DFT results

Q: What does r2SCAN give for Ag at the Σ13 (510)[001] symmetric tilt grain boundary in bcc Mo (substituting on the most compressed Mo site, one solute atom per 0.76 nm²) (remark: this method missed its lab check)?
A: The segregation energy from a substitutional site in bulk Mo (negative if bound) is -0.12 eV.

Q: What does r2SCAN give for Pt-segregated Mo(001)/TiN(001) coincidence interface (substitutional solute on the Mo sublattice at 3.1 Å from the interfacial plane, 0.79 nm² per solute, 8:9 supercell matching, rotation 45°, in-plane strain in TiN of -0.7% and -0.7%) (remark: not checked against measurements; an idealized interface, with no sites tried inside the TiN)?
A: The segregation energy from a substitutional site in bulk Mo (negative if bound) is -1.30 eV.